First-principles data

formula, symmetry, method, result
1T-VS2(0001) surface, -, r2SCAN+D4, E_surf 0.17 J/m2
Hf5Ta2SnC6Sb, R3m, DFT-r2SCAN, ρ 11.52 g/cm^3; ΔE vs. competing phases 53 meV per atom; cohesive energy Ec 7.44 eV atom⁻¹; N(EF) 0.30 per eV per atom